{"formula": "YBi3O2S4", "sg": "Cm", "xc": "SevenNet-0 (machine-learned potential)", "remark": "doubtful: the cell and its end members may not have kept one structure", "enthalpy of mixing ΔH_mix from the Ibam end members Bi2OS2 and Y2OS2 [meV/atom]": 11.51}